Ni2InO4 (Fd-3m) was studied in r2SCAN, where its avg. spin mag. moment per Ni (own + induced) equals 1.49 Bohr magnetons.

Hf<sub>4</sub>Nb<sub>2</sub>C<sub>3</sub>P<sub>3</sub> (C2/c) was studied in r2SCAN, where its centroid of the occupied P 3p PDOS (E<sub>F</sub> = 0) equals -3.42 eV.